Within DFT-r2SCAN, Ge diffusion along the Σ11 symmetric tilt grain boundary of fcc Ir with boundary plane (113) and tilt axis [11̄0] (remark: this method missed its lab check) is found to have a Ge–V pair migration energy along [11̄0] (Ir sites) of 1.62 eV and a Ge–V pair migration energy along [332̄] (Ir sites) of 2.43 eV.